crystal  symmetry  theory  density [g/cm³]  mean distance to the nearest neighbour [Å]  lattice constant a [Å]  lattice constant b [Å]  lattice constant c [Å]  β of the conventional cell [°]
Pb2Zn2STe2Se  Pm  DFT (r2SCAN)  6.460  2.607  6.928  4.324  8.288  109.3